Simulation summary

| Compound | Space group | Case | Functional | Remark | Result |
|---|---|---|---|---|---|
| AgFeRh4Al2 | P4/mmm | - | PBEsol | - | theoretical electronic band gap 0.0 eV |
| TaRuFeIn | F-43m | - | PBEsol | - | elastic stiffness c44 116.9 GPa; Poisson's ratio (Hill) 0.297; longitudinal sound velocity v_l (polycrystalline) 5.452 km s⁻¹; speed of sound (shear waves, polycrystal) 2.932 km s⁻¹; θ_D^el 396.8 K |
| Co7Ag | Fmm2 | +2% biaxial strain in the (001) plane | EAM (force field) | - | atomic volume 12 Å³ per atom |
| SrP3 | C2/m | at 3 GPa | LDA | - | reflectance (589 nm) 39.62 %; index of refraction n for 589 nm light 4.090; Im(ñ) at 589 nm 1.089; index of refraction n for 193 nm light 1.678; Im(ñ) at 193 nm 2.430 |
| Y3NiZn2Al3 | P-62m | - | MACE-MPA-0 (machine-learned potential) | without LO-TO splitting | highest optical phonon frequency at Γ 272 cm-1 |
| TiPd6Bi | P4/mmm | - | r2SCAN | - | lattice parameter a 4.000 Å; c 8.035 Å; density 11.57 g/cm³; nearest-neighbor distance averaged over all atoms 2.752 Å |
| CrPt5P | P4/mmm | spins ferromagnetic | PBEsol | - | electronic density of states near the Fermi level (within about 0.4 eV) 0.730 states/eV per atom; DOS spin polarization near E_F 71.00 %; highest spin moment of any atom 2.815 μB |
| NaLiZnS2 | P3m1 | on the lattice of NaLiZnSe2 | HSE06 | - | average electron effective mass 0.23 m0 |